Computed values

CaBiO3 (C2/m) by r2SCAN => electron DOS mass mde 0.49 mₑ, effective density of states in the conduction band at 300 K 8.7e+18 cm^-3, energy separation to the next conduction band 3.40 eV, valence-band hole effective mass 1.1 mₑ, density of states effective mass of holes 2.0 mₑ, valence band effective density of states Nv at 300 K 7.3e+19 cm^-3
Hf2TaTe6 (C2/m) by r2SCAN+rVV10 => plasma frequency ωp 2.95 eV, root mean square (RMS) electron velocity on the Fermi surface 4.98 ×10⁵ m/s, ρλ 29.5 ×10⁻¹⁶ Ω m², minimum plasma energy ħω_p 0.89 eV, largest principal value of ωp 3.66 eV, ρλ product along the best axis 19.3 ×10⁻¹⁶ Ω m²
FeAl4 (C2/c) by r2SCAN => density 3.20 g/cc
W3Co20B6 (Fm-3m) by r2SCAN => average W Bader charge 0.86 e, average Co Bader charge 0.00 e, average B Bader charge -0.44 e